Calculated properties

Q: What does DFT-PBE give for La3Si2N3O4 (I-4m2)?
A: The mean atomic volume is 12.0 Å³/atom.

Task: estimate the DFT (LDA) result for a free-standing 2D crystal of GeSc<sub>2</sub>S<sub>2</sub>Te<sub>2</sub> (both in-plane lattice constants changed by -1%).
Answer: strain energy 2.346 meV/atom and mean in-plane 2D stress (positive = tensile) -1.822 N/m